First-principles data

According to PBEsol, rock-salt MgO with 8 Sr for Mg in 16 formula units (one quasi-random cell, stress-free, space group P1, pseudocubic axes a ≤ b ≤ c) (remark: not checked against measurements; includes local shifts around the defects) has an average a-axis polar displacement of magnesium atoms of 0.082 Å, an average b-axis polar displacement of magnesium atoms of 0.037 Å, a mean Mg polar displacement ⟨uc⟩ of 0.108 Å and a formal-charge ionic polarization of 7.1 μC cm⁻². According to ωB97M-V//ωB97X-D3(BJ), the gas-phase reaction SiBrI2⁻ → SiI2⁻ + Br (remark: not checked against measurements) has a ΔE_diss(0 K) of 3.72 eV. According to r²SCAN, an O atom (bonded to 3 In and 1 Zn; 3.02 Å from the defect) at interstitial H (charge +1; as a hydroxyl; nearest metals Zn at 2.3 Å, Ga at 2.4 Å, Zn at 2.8 Å, In at 3.0 Å and Ga at 3.1 Å) in amorphous InGaZnO4 (remark: not checked against measurements; a learned potential made the glass; the structure isn't a minimum in HSE06; includes a lasting rearrangement of the glass; without the cell's charged background, about 0.2 eV higher per unit of positive charge; with the core hole its sign may differ) has an O 1s XPS binding energy shift (initial-state approximation) referenced to the mean of all O sites in the defect-free film of -0.03 eV and an initial-state O 1s core-level shift (CLS) from the same atom's binding energy in the pristine structure of 0.09 eV. At the rev-vdW-DF2 level, Si in place of one Ni atom 3.8 Å below the Si-terminated NiSi2(111) surface shows a z(Si) − z(top atoms of clean surface) of -3.71 Å, a Si displacement from the ideal lattice site of 0.10 Å, a distance d(Si–Si) to the nearest Si of 2.46 Å, a Bader effective charge of Si of -0.08 e and a maximum host-atom displacement of 0.24 Å. According to HISS, an N dangling bond (backed by two Si) near the interface of Si3N4 on Si(001) (1.6 Å into the amorphous Si3N4 from interface 1, total charge 0, reaction: N-H + H′2 → N-H′ + HH′) (remark: one path at one site in one model; an end point may not be fully relaxed; more than one step, with one saddle converged; not checked against measurements) has a transition-state energy ETS referenced to the isolated neutral passivated dangling bond and H2(g) of 3.07 eV. According to ωB97M-V//r2SCAN+rVV10, H2S on the 2×1 reconstructed Ge(100) surface terminated by one Cl per dimer atom (molecularly adsorbed at 0.78 per nm²) (remark: not checked against measurements) has an adsorption energy (negative if bound) of -0.17 eV. According to r²SCAN, an extra Li atom in amorphous SnO2 (charge +1, mean over cells' lowest sites) (remark: a learned potential made the glass) has a QB(Li) of 0.90 e and a total magnetic moment of 0 Bohr magnetons. At the HSE06 level, a Ga dangling bond back-bonded to three N atoms near the Al2SiO5/GaN(0001) interface (0.9 Å into the GaN from interface 1, the Ga face, (0001), of GaN against Al2SiO5, total charge +1, reaction: Ga-H + H on an anion → bare Ga + H2) (remark: one path at one site in one model; the reactants have a lower arrangement; not checked against measurements) shows a ΔE of the initial state vs. lone neutral DB, free H2 and one hole at E_VBM(GaN) of -2.36 eV. According to HSE06 ΔSCF on r2SCAN+rVV10 geometries, a Hf atom (in ClHf; bonded to Cl, and to 3 O of the surface) of the adsorbed product of the step O-H* + (O)2HfCl2* → (O)3HfCl* + HCl (earlier: HfCl4 binds at O-H and loses Cl as HCl, then the grafted group loses Cl as HCl to another O-H) on hydroxylated α-Al2O3(0001) surface with 15.3 bridging OH groups per nm² (adsorbate coverage of 0.73 per nm²) (remark: its lab check passed, but had no case like this; its calibration, in a metal, may not carry over; the product may have lower forms; less sure for a transition metal in a compound) has an EB(Hf 4f7/2) (adsorbate-free surface E_vac = 0, calibrated to one experimental line) of 20.16 eV. According to harmonic transition-state theory on r2SCAN+rVV10//rev-vdW-DF2, the reaction cyclo[CH(SiI)CHCHCHCH]* → cyclo[CH(Si)CHCHCHCH]* + I* on Si-terminated CoSi2(111) (remark: the same calculation in rev-vdW-DF2 missed its lab check on barriers) has a lg(k_fwd/s⁻¹) at 200 °C of 10.5, a lg(k_fwd/s⁻¹) at 300 °C of 11.3, a lg(k_fwd/s⁻¹) at 400 °C of 11.8 and a base-10 logarithm of the per-site reverse rate constant in s⁻¹ at 300 °C and unit coverages of 4.7. At the LAK + Boltzmann transport with a constant mean free path level, La2Sn5 [Cmmm] (DFT-r2SCAN optimised structure, a0 < c0 < b0) (remark: not checked against measurements) shows a transverse orbital magnetoresistance ratio averaged over three axes for field times mean free path of 100 T nm of 11 %, a transverse orbital magnetoresistance ratio averaged over three axes for field times mean free path of 1000 T nm of 190 %, a longitudinal orbital MR (three-axis average, field × mean free path = 100 T nm) of 5.7 % and a longitudinal orbital MR (three-axis average, field × mean free path = 1000 T nm) of 51 %. According to HSE06 on r2SCAN geometries, a Zn atom (bonded to 4 O; 3.51 Å from the defect) at an O vacancy holding one H (charge -1; as H on metal; the missing O was bonded to 4 Zn; nearest metals Zn at 1.8 Å, Zn at 1.9 Å, Zn at 2.2 Å, Zn at 2.8 Å and Zn at 3.4 Å) in a-In-Zn-O (cation ratio In:Zn = 1:5) (remark: such values missed their lab check; a learned potential made the glass; it may ionize in a larger cell; metals trap two of the electrons, and in HSE06 such forms are almost never as stable as charge +1) has a C_Q (e²qQ/h) of ⁶⁷Zn of 15.5 MHz. At the r2SCAN ΔSCF level, S(O)–O(i) in baddeleyite-type HfO2 (charge -2, on the O site with 3 Hf at 2.04 to 2.14 Å, atom: O with 3 Hf at 2.10 to 2.18 Å, 4 O at 2.35 to 2.62 Å and 1 S at 2.70 Å, part of the defect) (remark: such values missed their lab check) shows an O 1s XPS chemical shift vs. the mean of all oxygen sites in the defect-free crystal of -1.47 eV, an initial-state O 1s binding-energy shift with respect to the O site average in the pristine crystal of -1.22 eV and a final-state relaxation contribution to the O 1s BE shift from the perfect-lattice O site average of -0.25 eV. At the r2SCAN+rVV10 level, the reaction Cu(hfac)* + Hhfac(g) → Cu(hfac)2* + 0.5 H2(g) at the added Cu atom (originally bonded to 3 Cu) on Cu(111) with an adatom (1.37 nm² cell) (remark: not checked against measurements; a state may be metastable; crowded by its periodic images) shows a ligand-uptake reaction energy of -0.94 eV. According to RPBE on rescaled rev-vdW-DF2 geometries, Al/Ir-terminated IrAl(110) with one Al atom 4.4 Å below the surface replaced by H (H sits at the side of the vacancy, whose formation is included) (remark: the same calculation in rev-vdW-DF2 missed its lab check on pure metals) has a substitution energy (H taken from gaseous ½ H2, Al returned to solid Al) of 2.79 eV. According to optB86b-vdW on r2SCAN geometries, Va(Si) migration in NiSi [Pnma] (host-atom diffusion, axes chosen so that c > a > b) (remark: not checked against measurements; activation energies built on it missed their lab check) has a diffusion barrier along [010] of 1.39 eV and an upper limit on the migration energy for diffusion in all three dimensions of 1.50 eV. According to B2GP-PLYP-D3(BJ)//ωB97X-D3(BJ), the gas-phase dissociative electron attachment e⁻ + GeEt3Cl → GeEt3 + Cl⁻ (remark: not checked against measurements) has a thermochemical threshold Eth(0 K) of 1.00 eV. At the HISS level, V_O + H near the interface of a-HfO2 on a-In2O3 (5.4 Å from interface 1 on the amorphous HfO2 side) (remark: one site in one model; one charge is only metastable; the passivant doesn't stay bonded at the defect; includes a wider rearrangement of the stack; the same calculation in HSE06 missed its lab check) shows a (+3/+1) charge transition level above the a-In2O3 VBM of 3.99 eV. At the HSE06 level, the point defect Mg(Ge) in GeSi3 [P-4m2] (chemically ordered alloy) (remark: this method missed its lab check) shows a highest stable charge state of 0.00 e. At the RPBE on r2SCAN geometries level, the (10-11) coherent twin boundary in Zr [P63/mmc] (remark: not checked against measurements) shows a fault energy per unit area of 111 mJ/m². At the r²SCAN level, cubic zinc-blende AlN with 8.33% of the cations substituted by Ca and 8.33% by Hf (fully relaxed Al40Ca4Hf4N48 supercell, one special quasi-random structure) (remark: not checked against measurements) shows an a-axis length of 4.486 Å. At the r²SCAN level, Al-for-Ru substitution in amorphous Ru80P20 (averaged over sites) (remark: not checked against measurements; a learned potential made the glass; sites were chosen for an easy hop of the host's atom) shows a binding energy with an adjacent ruthenium vacancy, positive when binding is favorable of 0.15 eV and a hopping barrier to a neighbouring vacant Ru site of 0.48 eV. At the ωB97M-V//r2SCAN+rVV10 level, the reaction Zn* + 2 F* + NMe3(g) → Zn vacancy + ZnF2(NMe3)(g) at a top Zn atom (originally bonded to 4 F and 1 O) on (10-10) surface of fluorinated wurtzite-type ZnO, 11.9 F atoms/nm² (1.34 nm² supercell) (remark: not checked against measurements; the surface is metastable, as it has a lower form) shows an overall reaction energy per removed atom of 1.59 eV. At the r2SCAN+rVV10 level, a surface Ti atom (bonded to 5 N, and to Si of the adsorbate; level with the adsorbate-free surface's top heavy atom) beside intact adsorbed SiH2I2 on bare TiN(100) surface (adsorbate coverage of 0.86 per nm²) (remark: partly dissociated, with a bond stretched by over 18%) shows a length of the shortest titanium–nitrogen bond of 2.12 Å, a longest Ti–N bond of 2.14 Å and a d(Ti–Si_ads) of 2.66 Å. According to HSE06 (partly with r2SCAN force constants) + T-matrix and Boltzmann transport, the point defect F(i) in cubic InP [F-43m] (N_defect = 1e20 cm^-3, charge state -1, free-carrier scattering omitted) (remark: the same calculation in r2SCAN missed its lab check on dopants that give free carriers; the defect's scattering is probably a little low) has an avg. phonon-defect scattering rate (ΔIFC only, f = 0.5 THz) of 0.027 ns⁻¹, an avg. phonon-defect scattering rate (ΔIFC only, f = 1 THz) of 0.63 ns⁻¹, an avg. phonon-defect scattering rate (ΔIFC only, f = 1.5 THz) of 6.1 ns⁻¹, an avg. phonon-defect scattering rate (ΔIFC only, f = 2 THz) of 31 ns⁻¹ and an avg. phonon-defect scattering rate (ΔIFC only, f = 3 THz) of 25 ns⁻¹. At the RPBE//rev-vdW-DF2 level, COOH adsorbed on Si-terminated tetragonal MoSi2(112) (remark: the same calculation in rev-vdW-DF2 missed its lab check) shows an E_f [H2O(g)/CH4(g)/H2(g) reference] of 2.26 eV. According to transition-state theory on optB88-vdW//r2SCAN+rVV10, the reaction RuCpEt(CO)2 → Ru(C5H5)Et(CO)* + CO (RuCpEt(CO)2 = dicarbonyl(cyclopentadienyl)(ethyl)ruthenium) at a full inhibitor layer of acetic acid (bound by AcOH + NH2* → C2H3O2* + NH3; 4.3 per nm²), less one molecule per cell, on non-crystalline Si3N4 with 4.3 surface NH2 and 4.3 surface NH per square nanometer (surface cell area 1.16 nm², p = 10 Pa) (remark: not checked against measurements; an unconfirmed saddle; its edge-sharing tetrahedra may be unusually reactive; one patch of a glass that a learned potential made; the slab has a lower form; with estimated vibrations) has a log10 of the surface reaction rate constant relative to the adsorbed state, k in s⁻¹, T = 250 °C of -8.3. According to ωB97M-V//ωB97X-D3(BJ), the removal of one hydrogen atom from an isolated SnH2(C2H4) molecule to leave SnH(C2H4) (remark: not checked against measurements) has a BDE(0 K) of 2.61 eV. At the PBEsol level, Sc-doped wurtzite AlN with Sc on 8.33% of cation sites ((0001)-oriented film at -1% epitaxial strain, biaxial, one Al44Sc4N48 special quasirandom structure, uniform switching through the hexagonal layered (h-BN-type) phase) (remark: the same calculation in r2SCAN+rVV10 missed its lab check; real films switch at far lower fields) shows a forward intrinsic coercive field (maximum-slope estimate from the switching path) of 36.4 MV/cm and an intrinsic switching field from the maximum slope of the energy path, backward of 36.3 MV/cm. At the r2SCAN+rVV10 with HSE06 band edges level, Si on Sb's site in zinc-blende InSb [F-43m] (with the pure elements as reservoirs) (remark: an unsure finite-size correction; not checked against measurements) shows a formation energy with the Fermi level at midgap of 1.19 eV and a preferred defect charge q with the electron chemical potential at mid-gap of -1 e. At the r²SCAN level, an O atom (bonded to 2 In, 1 Ga and 1 Zn; 3.36 Å from the defect) at interstitial H (charge -1; as H on metal; nearest metals In at 1.8 Å, In at 2.3 Å, Zn at 2.4 Å, Zn at 3.0 Å and Zn at 3.1 Å) in amorphous In-Ga-Zn-O (In:Ga:Zn = 2:1:1) (remark: not checked against measurements; a learned potential made the glass; usually not the lowest form at this charge; without the cell's charged background, about 0.2 eV higher per unit of positive charge; with the core hole its sign may differ) shows an O 1s XPS binding energy shift (initial-state approximation) referenced to the mean of all O sites in the defect-free film of 0.55 eV and an initial-state O 1s core-level shift (CLS) from the same atom's binding energy in the pristine structure of -0.22 eV. According to RPBE, the hop of a single Al impurity into an adjacent W vacancy in W [Im-3m] (2.74 Å hop along (0.5, 0.5, 0.5) in fractional coordinates) (remark: not checked against measurements) has an activation barrier for the jump of 0.55 eV.